Calculated properties

Task: estimate the HSE06 result for Ag$_2$MgZr$_2$F$_{14}$ (No. 12).
Answer: calculated electronic band gap 2.99 eV

Q: What does r2SCAN give for Ag$_7$SeS$_2$F$_2$ (No. 44)?
A: The formation energy is -0.41 eV/atom.